Calculated properties

| crystal | space group | case | theory | remark | result |
|---|---|---|---|---|---|
| SiO2/Si(001) | - | Si atom (bonded to 4 O at 1.57 to 1.85 Å; 0.0 Å from the defect's centre; 3.4 Å into the amorphous SiO2 from the interface) at a Si dangling bond (backed by three O) (charge +1; 3.4 Å into the amorphous SiO2 from the interface) in a stack | HSE06 ΔSCF | atoms' shifts narrowly missed their lab check; one small model of the interface; the frozen core made Si's shifts 12% too large in test molecules; includes this model's interface dipole | core-level Si 2p binding-energy shift (relative to the mean line inside the Si without the defect) 5.77 eV |
| HfO2/SiO2 on Si(001) | - | Si atom (bonded to 1 H at 1.46 Å and 3 O at 1.61 to 1.62 Å; bonded to the added H; 2.9 Å into the amorphous SiO2 from the SiO2/HfO2 interface nearest the channel's upper face) at interstitial H (charge -1; 2.2 Å into the amorphous SiO2 from the Si/SiO2 interface at the channel's upper face) in a stack | r2SCAN ΔSCF on HSE06 geometries | atoms' shifts narrowly missed their lab check; one small model of the interface; includes a wider rearrangement of the stack; the frozen core made Si's shifts 12% too large in test molecules | core-level Si 2p binding-energy shift (relative to the same atom without the defect) -0.38 eV |
| nitrided 4H-SiC(11-20)/SiO2 stack | - | Si atom (bonded to 1 O at 1.60 Å, 1 N at 1.76 Å and 2 C at 1.84 to 1.88 Å; 1.8 Å from the defect's centre; 0.8 Å into the 4H-SiC from the interface) at a C dangling bond (backed by three Si) (charge 0; spin moment 1 μB; 0.8 Å into the 4H-SiC from the interface) in a stack | r2SCAN ΔSCF on HSE06 geometries | atoms' shifts narrowly missed their lab check; one small model of the interface; the mean of any spin-split line; the frozen core made Si's shifts 12% too large in test molecules | core-level Si 2p binding-energy shift (relative to the mean line inside the 4H-SiC without the defect) 0.85 eV |
| 4H-SiC | - | defect pair of a P-for-C substitution and a F-for-C substitution, 4H polytype, charge 0, on the C site with 4 Si at 1.89 Å, atom: Si with 2 C at 1.88 to 2.06 Å, 1 F at 2.16 Å, 1 P at 2.27 Å and 1 Si at 2.38 Å, 2.2 Å from the defect | HSE06 ΔSCF on r2SCAN geometries | such values missed their lab check; the frozen core may make Si's shifts 10 to 20% too large | core-level Si 2p binding-energy shift (relative to the same site in the perfect crystal) -0.64 eV; core-level Si 2p binding-energy shift (relative to the mean over Si's sites in the perfect crystal) -0.63 eV |
| diamond cubic Si | Fd-3m | substitutional Bi impurity, charge +1, atom: Si with 3 Si at 2.34 Å and 1 Bi at 2.62 Å, 2.6 Å from the defect | PBEsol ΔSCF on r2SCAN geometries | such values missed their lab check; one k-point can split like atoms by about 0.3 eV; the frozen core may make Si's shifts 10 to 20% too large | core-level Si 2p binding-energy shift (relative to the perfect crystal) 0.47 eV |
| SiO2 on relaxed Si0.5Ge0.5(001) | - | Si atom (bonded to 1 O at 1.67 Å, 2 Ge at 2.39 to 2.43 Å and 1 Si at 2.43 Å; 1.3 Å into the Si0.5Ge0.5 from the interface) in a stack | HSE06 ΔSCF | atoms' shifts narrowly missed their lab check; one small model of the interface; the alloy is an ordered stand-in; the frozen core made Si's shifts 12% too large in test molecules | core-level Si 2p binding-energy shift (relative to the mean line inside the Si0.5Ge0.5) 0.87 eV |
| SiO2 on Si0.75Ge0.25(001) strained to Si | - | Si atom (bonded to 4 O at 1.59 to 1.73 Å; 2.4 Å from the defect's centre; 1.5 Å into the amorphous SiO2 from the interface) at interstitial H (charge +1; 1.4 Å into the amorphous SiO2 from the interface) in a stack | PBEsol ΔSCF on HSE06 geometries | atoms' shifts narrowly missed their lab check; one small model of the interface; the alloy is an ordered stand-in; a final state kept from drawing electrons into an empty level; the frozen core made Si's shifts 12% too large in test molecules | core-level Si 2p binding-energy shift (relative to the same atom without the defect) 1.19 eV; initial-state part of the Si 2p shift (relative to the same atom without the defect) 1.21 eV; final-state (screening) part of the Si 2p shift (relative to the same atom without the defect) -0.02 eV |
| m-HfO2(001)/a-SiO2 heterostructure | - | Si atom (bonded to 4 O at 1.59 to 1.67 Å; 3.2 Å from the defect's centre; 1.2 Å into the amorphous SiO2 from the interface) at interstitial Hf (charge +4; 1.4 Å into the amorphous SiO2 from the interface) in a stack | PBEsol ΔSCF on HSE06 geometries | atoms' shifts narrowly missed their lab check; one small model of the interface; includes a wider rearrangement of the stack; atoms move off their sites; the frozen core made Si's shifts 12% too large in test molecules | core-level Si 2p binding-energy shift (relative to the same atom without the defect) 1.09 eV; initial-state part of the Si 2p shift (relative to the same atom without the defect) 1.13 eV; final-state (screening) part of the Si 2p shift (relative to the same atom without the defect) -0.04 eV |
| beta-Si3N4 | P63/m | Ir on Si's site, charge +1, atom: Si with 4 N at 1.70 to 1.76 Å, 2.9 Å from the defect | r2SCAN ΔSCF | such values missed their lab check; the frozen core may make Si's shifts 10 to 20% too large | core-level Si 2p binding-energy shift (relative to the perfect crystal) 0.67 eV; initial-state part of the Si 2p shift (relative to the perfect crystal) 0.76 eV; final-state (screening) part of the Si 2p shift (relative to the perfect crystal) -0.09 eV |
| Si2N2O | Cmc21 | vacancy of N, charge -1, atom: Si with 1 O at 1.68 Å, 2 N at 1.84 to 1.93 Å and 2 Si at 2.45 to 2.46 Å, 1.2 Å from the defect | HSE06 ΔSCF on r2SCAN geometries | such values missed their lab check; the frozen core may make Si's shifts 10 to 20% too large | core-level Si 2p binding-energy shift (relative to the perfect crystal) -1.43 eV |